DFT results

Within r²SCAN, ZrBi2Ag2O4Se2 (space group I4/mmm) (under biaxial strain of +0.75% in the (001) plane) is found to have an average volume per atom of 16.8 Å3/atom.

Within r²SCAN, ZnNi6Sc (space group P-6m2) is found to have an average volume per atom of 11.8 Å3/atom.

Within GGA-PBEsol, Pt3Cu3Rh2 (space group C222) is found to have an average volume per atom of 13.4 Å3/atom.

Al2Ga2NP3 (space group Cm) (under biaxial strain of -1% in the (100) plane) was studied in PET-OMat-S (machine-learned potential), where its average volume per atom equals 17.6 Å3/atom.

Within MACE-MPA-0+D3(BJ) (machine-learned potential), C2HCl5 (space group Pnma) (at 2 GPa) is found to have an average volume per atom of 18.3 Å3/atom.

Ga2InAu2 (space group P6_3/mmc) (under uniaxial strain of +3% in the [0001] direction) was studied in rev-vdW-DF2, where its average volume per atom equals 21.0 Å3/atom.

InAl3Zn4La4 (space group Pm) (under uniaxial strain of -2.25% in the [100] direction) was studied in r²SCAN, where its average volume per atom equals 23.4 Å3/atom.

Within r²SCAN, InB3N3P (space group Amm2) (at 2 GPa) is found to have an average volume per atom of 13.9 Å3/atom.